Computed values

La2MoO6 (I4_1/acd) (spin-unpolarized) was studied in r2SCAN+U, where its formation energy from the elements equals -3.15 eV per atom.

Cu2CdSnSe3S (Cm) was studied in HSE06, where its calculated minimum direct band gap equals 0.82 eV, its D_calc equals 5.43 g/cm3 and its energy above the convex hull of competing phases equals 3 meV atom⁻¹.

Ho2PdO4 (Cmce) was studied in r²SCAN (remark: 4f moments left out), where its magnetic moment per atom equals 0.00 μB per atom.

Within r²SCAN, BaIrIn4 (Pmma) is found to have a formation energy from the elements of -0.48 eV per atom.